Computed values

| Compound | Space group | System | Functional | Remark | Isotropic ¹¹B hyperfine coupling a [MHz] | Axial ¹¹B hyperfine coupling b (A∥ = a + 2b) [MHz] | Quadrupole coupling eQVzz/h of ¹¹B [MHz] | Net spin on the atom (in its Voronoi cell) [electrons] |
|---|---|---|---|---|---|---|---|---|
| BN | F-43m | iron substitutional on boron (FeB), charge -1, spin 2, about D2d symmetry, nucleus: B with 4 N at 1.50 to 1.59 Å, 2.6 Å from the atom with the most spin, mean of 8 alike | PBEsol on HSE06 geometries | not a gapped ground state in this method | 1.49 | 1.19 | -0.55 | 0.017 |